* (010) Ag2 Sn1 Te3 surface in Fdd2, no. 43, film thickness 13.5 Å: r2SCAN electron affinity (EA) 4.68 eV